Computed values

Q: What does PBEsol give for F in an interstitial position in GaN (in the q = -1 charge state)?
A: The distance from F to each of its 4th through 6th closest Ga neighbors is 2.55 Å and the radial spring constant between fluorine and the 4th to 6th closest gallium atoms is -0.2 eV/Å².

Task: estimate the r²SCAN result for F in an interstitial position in GaAs (in the q = -1 charge state).
Answer: radial distance R of the 4 nearest Ga atoms from F 2.31 Å, stretching force constant between fluorine and each of its 4 nearest gallium atoms -0.9 eV/Å², radial distance R of the 6 nearest As atoms from F 2.91 Å and stretching force constant between fluorine and each of its 6 nearest arsenic atoms 1.8 eV/Å²